rev-vdW-DF2 run on solid Ni(S2CNEt2)2, molecular crystal, space group P21/c, Z = 2 in the primitive cell (remark: this method missed its lab check on differences between like compounds) finished: ΔZPE of sublimation = -2.4 kJ mol⁻¹
rev-vdW-DF2 run on solid Cr(C7H5F3)(C7H5N) (C7H5F3 has SMILES FC(F)(F)c1ccccc1, C7H5N has SMILES N#Cc1ccccc1), molecular crystal, space group P21/c, Z = 4 in the primitive cell (remark: this method missed its lab check on differences between like compounds) finished: ΔZPE of sublimation = -2.9 kJ mol⁻¹
rev-vdW-DF2 run on solid Pd(C12H28NP2Te2)2 (C12H28NP2Te2 has SMILES CC(C)P(=[Te])(N=P([Te-])(C(C)C)C(C)C)C(C)C), molecular solid crystallizing in P1̄, primitive cell containing 1 formula unit (remark: this method missed its lab check on differences between like compounds) finished: ΔZPE of sublimation = -1.1 kJ mol⁻¹